Computed values

HSE06 predicts that the point defect $\mathrm{V_{O}}$ in monoclinic HfO$_2$ (O sublattice position coordinated by 4 Hf atoms, mean separation 2.20 Å, total spin magnetization 1 μB (charge state +1), 0 μB (charge state 0), metastable state of the +1 defect) (remark: the host also self-traps holes; such energies were too low in their lab check) has a vertical optical emission energy, defect to valence band, charge 0 before capture of 2.67 eV and a vertical photoionization energy for hole emission from charge state +1 of 4.68 eV.